Simulation summary

At the r²SCAN on r²SCAN+rVV10 geometries level, a surface Mo atom (bonded to 10 Mo, and to Hf of the adsorbate; 0.1 Å below the adsorbate-free surface's top heavy atom) beside intact adsorbed Hf(OMe)4 on adsorbate-free Mo(110) (coverage 0.89 per nm²) shows a ground-state q$_{Bader}$(Mo) of -0.33 e and a Bader atomic charge q(Mo) in the core-hole final state, hole charge counted of -0.79 e.